Simulation summary

Co4MnAlGa2 (P4/mmm, #123)
functional: HSEsol
remark: doubtful: it includes the strain energy of another functional's geometry
energy of mixing from Co2MnGa and Co2AlGa in the Fm-3m structure: -10.71 meV/atom